unsupported (010) nanosheet comprising 6 cationic layers of orthorhombic Pbcn-ZrO$_2$, indexed on a 5.0 × 5.6 × 5.2 Å cell, with 1 H2O taken up on each face per 26 Å² cell
functional: HSE06 on r²SCAN+rVV10 geometries
remark: not checked against measurements; the Pbcn crystal isn't quite a minimum; it may have no barrier to the lower form; sensitive to the arrangement of H; only metastable
magnitude of the vacuum potential step across the slab: 0.01 eV

(010) slab in vacuum with 10 cation layers cleaved from bulk θ-Al$_2$O$_3$ (space group C2/m), indexed on a 11.8 × 2.9 × 5.6 Å cell, with 6 H2O taken up on each face per 64 Å² cell
functional: PBEsol on r²SCAN+rVV10 geometries
remark: not checked against measurements; sensitive to the arrangement of H
magnitude of the vacuum potential step across the slab: 0.00 eV

free-standing (210) slab of antipolar orthorhombic (Pbca) HfO$_2$ with 8 cation layers, indexed on a 10.0 × 5.2 × 5.0 Å cell, with 6 H2O taken up on each face per 73 Å² cell
functional: LDA on r²SCAN+rVV10 geometries
remark: not checked against measurements; sensitive to the arrangement of H
magnitude of the vacuum potential step across the slab: 0.00 eV

unsupported 2-cation-layer Hf$_{0.5}$Zr$_{0.5}$O$_2$ (101) slab cleaved from the tetragonal P42/nmc phase, indexed on a 3.6 × 3.6 × 5.2 Å cell, Hf and Zr in alternate planes, with 4 × (O replaced by 2 F) on each face per 45 Å² cell
functional: HSE06 on r²SCAN+rVV10 geometries
remark: not checked against measurements; the film left that phase as it relaxed, and what it became depends on the search
magnitude of the vacuum potential step across the slab: 0.04 eV

free-standing GeO$_2$(100) thin film (rutile, P42/mnm, 6 cation layers), 2×2 cell, with 5 H2O taken up on each face per 51 Å² cell
functional: r²SCAN on r²SCAN+rVV10 geometries
remark: not checked against measurements; some molecules are loosely bound and turn easily; sensitive to the arrangement of H
magnitude of the vacuum potential step across the slab: 0.02 eV